DFT results

| Formula | Space group | Case | Functional | Defect formation energy [eV] |
|---|---|---|---|---|
| Ga2Al2B3P7 | Cm | neutral vacant boron site (Va_{B}) (site 1 of 3), 42-atom cell, from the pure elements | PET-OMat-S (machine-learned potential) | 2.46 |